DFT results

Crystal; Space group; Case; Functional; Remark; Result
C; -; titanium interstitial migration, diamond-cubic, neutral; RPA+ on HSE06's orbitals; -; migration energy for three-dimensional diffusion 1.52 eV
cubic BAs; F-43m; As on B's site next to a vacancy of B; hybrid DFT (HSE06); -; "binding energy Eb (positive means attraction) for (As_B–Vac_B)[+1] formed from As_B[+2] + Vac_B[-1] 1.49 eV; binding energy Eb (positive means attraction) for (As_B–Vac_B)[0] formed from As_B[+1] + Vac_B[-1] 2.03 eV; binding energy Eb (positive means attraction) for (As_B–Vac_B)[-1] formed from As_B[+1] + Vac_B[-2] 2.42 eV"
Bi4In2S9; P-3c1; interstitial H; r²SCAN+rVV10 with HSE06 band edges; -; "E(+1/-1) - E_VBM 1.03 eV; E_CBM - E(+1/-1) 0.23 eV"
β-Si3N4; P63/m; C on Si's site next to interstitial O; PBE0; "C_Si–O_i(-4) can rearrange into a lower defect; some electrons of C_Si–O_i(-4) may be the host's own; C_Si–O_i(-4) may not be converged; C_Si–O_i can rearrange into a lower defect"; E(-2/-4) - E_VBM 5.66 eV
C₈H₇NdO₉; P1̄; (001) slab, terminated by O (out of HO) over O, half a plane of C, H, H (out of HO) and HO, from the bulk band edges; hybrid DFT (HSE06); 4f levels left out; electron affinity (EA) 3.88 eV
Tl₂CS₃; C2/c; (110) slab, terminated by Tl over S, from the bulk band edges; hybrid DFT (HSE06); -; ionization energy 5.09 eV
NbCuGa₂; P4/mmm; (111) slab, terminated by NbCuGa₂ over NbCuGa₂; DFT (r2SCAN); -; surface energy γ 1.63 J/m²
DyAl₃C₃; P6₃/mmc; Vac_Al, site 4f at 1/3 2/3 0.63, in the growth that favours it most; r²SCAN with HSE06 band edges; By its imaginary polar vibration the perfect crystal would distort at 0 K, and these numbers are for the undistorted form; ΔEf(q = -3) with the Fermi energy at the VBM 5.13 eV
La₂GeBrCl; P3m1; -; r²SCAN+rVV10; -; volume 31.4 Å3/atom
BiSb3O9; P21/m; Ni on Sb's site, site 4f at 0.47 0.01 0.7; r²SCAN with HSE06 band edges; -; "unpaired-electron count n_unp at a net charge of +3 2; unpaired-electron count n_unp at a net charge of +2 1; unpaired-electron count n_unp at a net charge of 0 1; unpaired-electron count n_unp at a net charge of -2 3; unpaired-electron count n_unp at a net charge of -3 2"
Ca6As3P; P21/c; (10-1) surface, ending in 2 Ca over Ca, from the bulk band edges; hybrid DFT (HSE06); -; ionization energy 3.67 eV
La₂NiScO₆; P2₁/c; (101̄) slab, terminated by O over O and O; r²SCAN+U; -; shift of the outer O atoms toward the vacuum, relative to the slab midplane -0.36 angstrom
Zr3Cu4Ge2; P-62m; (11-20) surface, ending in 2 Cu over CuGe2; DFT (r2SCAN); -; vacuum work function 4.55 eV
BaPdWO₆; P312; (112̄2) slab, terminated by O over 2 O; DFT (r2SCAN); -; theoretical electronic band gap of the surface 0.49 eV
Zr₂Ga₃; Fdd2; (010) slab, terminated by half a plane of Ga over Zr; DFT (r2SCAN); -; direction-averaged surface stress (tensile positive) 1.8 N/m
Ag₂SnTe₂Se; Cmc2₁; Hᵢ, in the growth that favours it most; r²SCAN+rVV10 with HSE06 band edges; further charges may be stable; "ΔEf(q = +1) with the Fermi energy at the VBM 1.05 eV; ΔEf(q = 0) with the Fermi energy at the VBM 1.58 eV; ΔEf(q = -1) with the Fermi energy at the VBM 2.10 eV"
chalcopyrite CdSiP₂; -; Ce_Cd, in the growth that favours it most; r²SCAN with HSE06 band edges; -; "ΔEf(q = +2) with the Fermi energy at the VBM 0.86 eV; ΔEf(q = +1) with the Fermi energy at the VBM 0.74 eV; ΔEf(q = 0) with the Fermi energy at the VBM 2.67 eV; ΔEf(q = -1) with the Fermi energy at the VBM 4.93 eV; ΔEf(q = -2) with the Fermi energy at the VBM 7.31 eV"
Ti₂V₂O₇; C2/m; -; r²SCAN+U; -; "convex hull distance ΔE_hull 89 meV per atom; volumetric mass density 3.86 g/cm³"
Nb2Pd3S8; Pbam; (100) surface, ending in S over Pd, S, S, Nb and S; DFT (r2SCAN); -; surface energy γ 0.22 J/m²
Y₂O₃; Ia3̄; nitrogen interstitial migration, bixbyite, -3 charge state; DFT (r2SCAN); In r2SCAN a form with the displaced host atom further from the guest, or the host further rearranged, lies up to 0.3 eV below the lowest compact form; migration barrier in all three dimensions 2.09 eV
orthorhombic PdS₂; -; Vac_S, in the growth that favours it most; r²SCAN+rVV10 with HSE06 band edges; further charges may be stable; "ΔEf(q = -2) with the Fermi energy at the VBM 3.52 eV; ΔEf(q = -3) with the Fermi energy at the VBM 4.83 eV"
FeI2; C2/m; (11-1) surface, ending in I over Fe, from the bulk band edges; r²SCAN+U+rVV10; -; ionization energy 6.41 eV
double perovskite Ca₂AlTaO₆; -; (001) slab, terminated by Ca₂O₂ over 2 O, from the bulk band edges; hybrid DFT (HSE06); -; electron affinity (EA) -0.33 eV
WRu6Al5; Cmmm; (021) surface, ending in half a plane of Ru over Al, Ru, Al, Ru, Al, Ru and W and, on the other side, ending in half a plane of Ru over Al, Ru, Al, Ru and W; DFT (r2SCAN); -; "mean E_surf 2.97 J/m²; average isotropic surface stress (positive = tensile) 2.5 N/m"